DFT results

crystal & space group & case & functional & remark & result \\
\hline
MnCu$_4$Se$_4$ & I$\bar{4}$2m, tetragonal & (001) surface plane, film 16.7 angstroms in thickness & DFT (r2SCAN) & - & average nearest-neighbor distance 2.386 Å; distance between the top and bottom atomic planes of the slab 16.20 Å; shortest interatomic distance 2.276 Å \\
CrW & Pm$\bar{3}$m, cubic & (110) surface plane, film 8.5 angstroms in thickness & DFT (r2SCAN) & - & average nearest-neighbor distance 2.541 Å; distance between the top and bottom atomic planes of the slab 6.302 Å; shortest interatomic distance 2.515 Å \\
MgCdO2 & Pmmn & (010) surface, 4.5 Å film & hybrid DFT (HSE06) & - & average nearest-neighbor distance 2.158 Å; distance between the top and bottom atomic planes of the slab 2.369 Å; shortest interatomic distance 2.076 Å \\
NbO$_2$I & Pnma, orthorhombic & nanosheet, 1 ML & r2SCAN+D3(BJ) & - & average nearest-neighbor distance 2.143 Å; out-of-plane distance between the outermost atoms 7.340 Å; unit-cell edge length a 3.759 Å; unit-cell parameter b 3.918 Å \\
Mo$_3$Nb$_5$ & P4/mmm, tetragonal & (110) surface plane, film 9.1 angstroms in thickness & DFT (r2SCAN) & - & average nearest-neighbor distance 2.690 Å; distance between the top and bottom atomic planes of the slab 6.728 Å; shortest interatomic distance 2.679 Å \\
ScAsS & P4/nmm, tetragonal & (100) surface plane, film 10.9 angstroms in thickness & DFT (r2SCAN) & - & average nearest-neighbor distance 2.523 Å; distance between the top and bottom atomic planes of the slab 9.694 Å; shortest interatomic distance 2.447 Å \\
Cs$_2$Po$_5$ & C2/m, monoclinic & (001) surface plane, film 10.6 angstroms in thickness & DFT (r2SCAN) & - & average nearest-neighbor distance 3.297 Å; distance between the top and bottom atomic planes of the slab 8.879 Å; shortest interatomic distance 3.031 Å \\
Sc$_3$Te$_2$S$_2$ & C2/m, monoclinic & (010) surface plane, film 9.4 angstroms in thickness & DFT (r2SCAN) & - & average nearest-neighbor distance 2.593 Å; distance between the top and bottom atomic planes of the slab 8.479 Å; shortest interatomic distance 2.474 Å \\
AgZn2Ga & P4/mmm & (110) surface, 7.2 Å film & DFT (r2SCAN) & - & average nearest-neighbor distance 2.700 Å; distance between the top and bottom atomic planes of the slab 5.034 Å; shortest interatomic distance 2.655 Å \\
Sn$_2$PbCs$_2$Te$_4$ & C2/m, monoclinic & (010) surface plane, film 8.8 angstroms in thickness & hybrid DFT (HSE06) & - & average nearest-neighbor distance 3.022 Å; distance between the top and bottom atomic planes of the slab 8.042 Å; shortest interatomic distance 2.745 Å \\
AuFrI$_2$Cl & I4/mmm, tetragonal & (100) surface plane, film 16.2 angstroms in thickness & hybrid DFT (HSE06) & - & average nearest-neighbor distance 2.789 Å; distance between the top and bottom atomic planes of the slab 16.51 Å; shortest interatomic distance 2.285 Å \\
AgSr$_4$ & Fdd2, orthorhombic & (010) surface plane, film 7.5 angstroms in thickness & DFT-PBEsol & - & average nearest-neighbor distance 3.160 Å; distance between the top and bottom atomic planes of the slab 6.662 Å; shortest interatomic distance 3.136 Å \\
In$_3$Y$_2$La & P4/mmm, tetragonal & (110) surface plane, film 8.0 angstroms in thickness & DFT (r2SCAN) & - & average nearest-neighbor distance 3.263 Å; distance between the top and bottom atomic planes of the slab 6.114 Å; shortest interatomic distance 3.213 Å \\
Sc$_2$S$_2$Se & Immm, orthorhombic & (100) surface plane, film 3.7 angstroms in thickness & hybrid DFT (HSE06) & - & average nearest-neighbor distance 2.401 Å; distance between the top and bottom atomic planes of the slab 2.727 Å; shortest interatomic distance 2.387 Å \\
YWN3 & Ama2 & (100) surface, 7.5 Å film & hybrid DFT (HSE06) & - & average nearest-neighbor distance 1.901 Å; distance between the top and bottom atomic planes of the slab 5.899 Å; shortest interatomic distance 1.740 Å \\
Zn$_3$Sr$_2$O$_5$ & Immm, orthorhombic & (010) surface plane, film 8.4 angstroms in thickness & hybrid DFT (HSE06) & - & average nearest-neighbor distance 2.054 Å; distance between the top and bottom atomic planes of the slab 6.708 Å; shortest interatomic distance 1.811 Å \\
Pt3Cu2In & Cmmm & (010) surface, 18.1 Å film & DFT (r2SCAN) & - & average nearest-neighbor distance 2.625 Å; distance between the top and bottom atomic planes of the slab 16.52 Å; shortest interatomic distance 2.557 Å \\
CeSr$_2$O$_4$ & Pbam, orthorhombic & (100) surface plane, film 12.1 angstroms in thickness & hybrid DFT (HSE06) & - & average nearest-neighbor distance 2.281 Å; distance between the top and bottom atomic planes of the slab 11.34 Å; shortest interatomic distance 2.053 Å \\
ZnAuMg$_6$ & I4/mmm, tetragonal & (100) surface plane, film 4.6 angstroms in thickness & DFT (r2SCAN) & - & average nearest-neighbor distance 2.865 Å; distance between the top and bottom atomic planes of the slab 3.163 Å; shortest interatomic distance 2.749 Å \\
PdMnYSi$_2$ & I$\bar{4}$m2, tetragonal & (100) surface plane, film 4.0 angstroms in thickness & DFT (r2SCAN) & - & average nearest-neighbor distance 2.510 Å; distance between the top and bottom atomic planes of the slab 2.858 Å; shortest interatomic distance 2.363 Å \\
Cd$_2$MgS$_3$ & Immm, orthorhombic & (010) surface plane, film 10.7 angstroms in thickness & hybrid DFT (HSE06) & - & average nearest-neighbor distance 2.623 Å; distance between the top and bottom atomic planes of the slab 8.210 Å; shortest interatomic distance 2.504 Å \\
Mo$_2$WTa & Immm, orthorhombic & (010) surface plane, film 9.0 angstroms in thickness & DFT (r2SCAN) & - & average nearest-neighbor distance 2.697 Å; distance between the top and bottom atomic planes of the slab 6.785 Å; shortest interatomic distance 2.663 Å \\
ZrNiGe & Pnma & (010) surface, 7.7 Å film & DFT (r2SCAN) & - & average nearest-neighbor distance 2.437 Å; distance between the top and bottom atomic planes of the slab 6.210 Å; shortest interatomic distance 2.336 Å \\
AgPdZr$_4$ & P4/mmm, tetragonal & (110) surface plane, film 9.3 angstroms in thickness & DFT (r2SCAN) & - & average nearest-neighbor distance 2.841 Å; distance between the top and bottom atomic planes of the slab 6.952 Å; shortest interatomic distance 2.721 Å \\
RhMgSr$_2$O$_6$ & I4/m, tetragonal & (100) surface plane, film 11.0 angstroms in thickness & DFT (r2SCAN) & not the ground state & average nearest-neighbor distance 2.039 Å; distance between the top and bottom atomic planes of the slab 10.31 Å; shortest interatomic distance 1.835 Å \\
Y$_2$GeSb & Cmcm, orthorhombic & (001) surface plane, film 8.2 angstroms in thickness & DFT (r2SCAN) & - & average nearest-neighbor distance 2.885 Å; distance between the top and bottom atomic planes of the slab 6.989 Å; shortest interatomic distance 2.581 Å \\
ReB2-type RuB$_2$ & - & (10$\bar{1}$0) surface plane, film 7.5 angstroms in thickness & DFT (r2SCAN) & - & average nearest-neighbor distance 1.903 Å; distance between the top and bottom atomic planes of the slab 5.642 Å; shortest interatomic distance 1.738 Å \\
Nb$_2$Mg$_2$O$_7$ & C2/m, monoclinic & (110) surface plane, film 15.5 angstroms in thickness & hybrid DFT (HSE06) & - & average nearest-neighbor distance 1.892 Å; distance between the top and bottom atomic planes of the slab 14.48 Å; shortest interatomic distance 1.823 Å \\
Au$_4$PdSc & C2/m, monoclinic & (010) surface plane, film 4.3 angstroms in thickness & DFT (r2SCAN) & - & average nearest-neighbor distance 2.822 Å; distance between the top and bottom atomic planes of the slab 2.930 Å; shortest interatomic distance 2.822 Å \\
In$_2$AuPd & P$\bar{3}$m1, trigonal & (10$\bar{1}$0) surface plane, film 3.6 angstroms in thickness & DFT (r2SCAN) & - & average nearest-neighbor distance 2.663 Å; distance between the top and bottom atomic planes of the slab 1.831 Å; shortest interatomic distance 2.642 Å \\
Co$_3$Fe$_2$ & - & (0001)-oriented slab, around 10 Å thick, {111} surface in the parent cubic setting, substitutional Ni on the outermost Fe sites & DFT-PBEsol & - & average nearest-neighbor distance 2.431 Å; out-of-plane distance between the outermost atoms 7.935 Å; substituent–host nearest-neighbor distance in the film 2.426 Å \\
HgAg$_2$GeTe$_4$ & I$\bar{4}$2m, tetragonal & (100) surface plane, film 6.3 angstroms in thickness & DFT (r2SCAN) & - & average nearest-neighbor distance 2.611 Å; distance between the top and bottom atomic planes of the slab 6.470 Å; shortest interatomic distance 2.519 Å \\